We ran r²SCAN+rVV10 on InAlNbSe5 (P-1) and found that its enthalpy of formation is -0.89 eV per atom. When Ag1 Sb1 Se1 (P21/c) is calculated with r²SCAN+rVV10, the enthalpy of formation is -0.09 eV per atom. We ran r2SCAN on ordered Cs0.5Li0.5Sn (Fd-3m) and found that its enthalpy of formation is -0.37 eV per atom. When ordered Sc0.8In0.2N (P4/nmm) is calculated with r2SCAN, the enthalpy of formation is -1.72 eV per atom. When B4 Mg5 (P-3m1) is calculated with r2SCAN, the enthalpy of formation is -0.11 eV per atom. We ran r²SCAN+rVV10 on Pt2SnVSe6 (Pm) and found that its enthalpy of formation is -0.55 eV per atom. We ran r2SCAN on Mn2P (dimanganese phosphide) (P4/nmm) and found that its enthalpy of formation is -0.55 eV per atom. We ran r2SCAN on Al1 Cr2 La2 N5 (Cmmm) and found that its enthalpy of formation is -0.96 eV per atom. We ran r2SCAN on Hf1 In2 O5 (P21/c) and found that its enthalpy of formation is -2.47 eV per atom. We ran r²SCAN+U on Au2 Cr1 O6 Pt1 (Cmcm) and found that its enthalpy of formation is -0.79 eV per atom. When Ba2 Ga1 O3 (P-1) is calculated with r2SCAN, the enthalpy of formation is -2.52 eV per atom. We ran PBEsol on Sr2La2NiTa2N7 (Immm) and found that its enthalpy of formation is -1.18 eV per atom. When Au2 O4 Sn1 (Pc) is calculated with r²SCAN+rVV10, the enthalpy of formation is -0.83 eV per atom. When Sr2GaSnN3 (P21/c) is calculated with r2SCAN, the enthalpy of formation is -0.65 eV per atom. When Fe2 Sn1 Zr2 (P4/mbm) is calculated with r2SCAN, the enthalpy of formation is -0.23 eV per atom. When Ir1 O5 Sb2 (C2/c) is calculated with r²SCAN+rVV10, the enthalpy of formation is -1.21 eV per atom. We ran r2SCAN on Ca1 O5 Ru2 (Pnma) and found that its enthalpy of formation is -1.73 eV per atom. We ran r2SCAN on Au1 Mg1 Ti2 (P21) and found that its enthalpy of formation is -0.33 eV per atom. We ran r²SCAN+rVV10 on F2 Nb1 O4 V1 (P3) and found that its enthalpy of formation is -2.87 eV per atom. We ran r²SCAN+rVV10 on Ba1 Ge1 Mg1 Te4 (I-4) and found that its enthalpy of formation is -0.91 eV per atom. When Cr1 Hf1 Sn2 (Immm) is calculated with r2SCAN, the enthalpy of formation is -0.12 eV per atom. We ran r²SCAN+rVV10 on Cu2 Hf1 Ru1 S5 (C2) and found that its enthalpy of formation is -0.80 eV per atom. When Al2 Mg1 Se4 (P-3m1) is calculated with r2SCAN, the enthalpy of formation is -1.14 eV per atom. When Mn1 S2 Sn1 (Pmn21) is calculated with r²SCAN+rVV10, the enthalpy of formation is -0.79 eV per atom. We ran r²SCAN+U on O6 Sn2 V1 Zn1 (R3) and found that its enthalpy of formation is -1.90 eV per atom. We ran r²SCAN+rVV10 on Nb2 O5 Sn2 (P-1) and found that its enthalpy of formation is -2.21 eV per atom. We ran HSE06 on CuMg4V2O10 (P1) and found that its enthalpy of formation is -2.40 eV per atom. When Sn2SiTe6 (P-31m) is calculated with r²SCAN+rVV10, the enthalpy of formation is -0.03 eV per atom. We ran r²SCAN+rVV10 on Rh1 Se3 Y1 (P-1) (spin-restricted) and found that its enthalpy of formation is -1.29 eV per atom. When Li2GeO3 (lithium metagermanate) (Cmc21) is calculated with r²SCANh, the enthalpy of formation is -2.14 eV per atom. When C1 O1 Te1 Th2 (Cccm) is calculated with r²SCAN+rVV10, the enthalpy of formation is -2.04 eV per atom. We ran r²SCAN+rVV10 on TaNbSb2 (C2/m) and found that its enthalpy of formation is -0.23 eV per atom.